Calculated properties

According to PBEsol, MoO6Sr3 (P2_1/c) (biaxially strained by -2% in the (100) plane) (remark: doubtful) has a hole conductivity effective mass (directional harmonic mean) of 3.425 mₑ.

According to HSE06, CoFe3Ni6Pd2 (P4mm) (biaxially strained by +0.5% in the (110) plane) has a DOS within ~0.4 eV of EF of 0.275 states/eV per atom, a spin polarisation near the Fermi level of -24.37 % and a highest spin moment of any atom of 3.567 μB.

At the r2SCAN level, CsScSe2 (R-3m) shows a Debye characteristic temperature from elastic data of 250.0 K.

At the r2SCAN+rVV10 level, CoCr6Nb2NiTi2 (P2/m) shows a ΔEf of 0.06 eV atom⁻¹.

According to PET-OMat-S (machine-learned potential), FeIY (P-3m1) (remark: doubtful: it includes the strain energy of another functional's geometry) has a ΔEf of -0.78 eV atom⁻¹.

At the HSE06 level, Ag3AsO3 (R3c) (biaxially strained by -0.75% in the (0001) plane) shows a calculated minimum direct band gap of 3.156 eV.

According to HSE06+D3, Br (I-43m) has a CBM effective mass of 0.78 mₑ.

At the MS2 level, AlYZn (P6_3/mmc) (biaxially strained by -3.6% in the (0001) plane) (remark: doubtful: the average over energy may be far from the value at the Fermi level itself, and can even change the other way) shows a DOS within ~0.2 eV of EF of 0.578 states/eV per atom.

At the HSE06 level, ErO8Rb3V2 (P-3m1) (biaxially strained by +1.2% in the (11-20) plane) (remark: not the ground state) shows a highest spin moment of any atom of 2.957 μB.

According to LDA, C5H7I2N5 (Pnma) (remark: doubtful: it includes the strain energy of another functional's geometry) has a ΔEf of -0.35 eV atom⁻¹.

According to r2SCAN, ilmenite cadmium metastannate (R-3) (+2% strain applied along the [11-20] axis) has a calculated E_gap of 1.72 eV. As measured, unstrained CdSnO3 (ilmenite, R-3) has a band gap of 3.07 eV.

According to rVV10, C10H4Cl2N2S (P-1) (pressurized to 3 GPa) has a calculated minimum direct band gap of 1.172 eV.

At the r2SCAN level, CCrGaV (P-3m1) shows a wavenumber of the lowest-lying optical phonon at the Brillouin zone centre (negative if imaginary) of 101.8 cm⁻¹.

At the PBEsol level, Be5Fe (F-43m) (spins antiparallel between neighbouring (001) planes) shows a ρ_calc of 3.453 g/cm^3 and an average distance from each atom to its closest neighbor of 2.150 Å. Experimentally, Be5Fe (phase not stated) has a density of 3.289 g/cm³ (X-ray density).

According to HSEsol, Sc2Ni2Ge3 (Cmcm) has a calculated E_gap of 0.00 eV.

According to HISS, MoNi7 (P-6m2) has a DOS within ~0.2 eV of EF of 0.511 states/eV per atom, a G_Hill of 81.82 GPa, a polycrystalline Young's modulus (Hill) of 220.7 GPa, a C11 of 377.7 GPa, a C12 of 196.4 GPa and a C13 of 156.6 GPa.

At the r2SCAN level, GaB4As3PSb (P1) (-2% biaxial strain in the (100) plane) shows a unit cell dimension a of 5.039 Å, a lattice parameter b of 5.982 Å, a lattice parameter c of 5.994 Å, a ρ_calc of 5.376 g/cm^3, an average distance from each atom to its closest neighbor of 2.063 Å and a minimum first-shell distance around Sb of 2.242 Å.

According to PBEsol+DMFT, N3ScTi2 (P-3m1) has a largest local d moment surviving at long times in the paramagnet of 0.061 μB, a largest unscreened (instantaneous) d-shell local moment of 1.407 μB and a quasi-particle mass in units of the bare band mass of 1.156.

At the r2SCAN+rVV10 level, HfSSe2TaTe (Pm) (biaxially strained by -1.2% in the (001) plane) shows a unit cell dimension a of 6.211 Å, a lattice parameter b of 3.576 Å, a lattice parameter c of 25.47 Å, a ρ_calc of 7.948 g/cm^3, an average distance from each atom to its closest neighbor of 2.597 Å and a minimum first-shell distance around Ta of 2.487 Å.

According to MACE-MPA-0 (machine-learned potential), NiPt5Zn4 (P4/mmm) (remark: without LO-TO splitting) has a highest optical phonon frequency at Γ of 207 cm⁻¹.

At the PET-OMat-S (machine-learned potential) level, InPd2Zn (Fm-3m) shows a ΔEf of -0.51 eV atom⁻¹.

At the rVV10 level, C3H3BrN2S3 (P2_1/m) (biaxially strained by -1% in the (001) plane) (remark: doubtful) shows a CBM effective mass of 3.66 mₑ.

At the AM05 level, AlC2Mo3 MAX phase (remark: doubtful: it includes the strain energy of another functional's geometry) shows a ΔEf of -0.09 eV atom⁻¹.

At the r2SCAN level, Ca2Cu9Sr (R-3m) (biaxially strained by -3% in the (0001) plane) shows a cell volume per atom of 15.9 Å3/atom.